Computed values

La4PtS7 (C2/m) by r2SCAN -> luminous transmittance of a 10 nm thick film 79 %, hyperbolic spectral bandwidth Δ(ħω) 0.86 eV, mean ε2 over 800–2500 nm (interband only, no Drude term) 0.82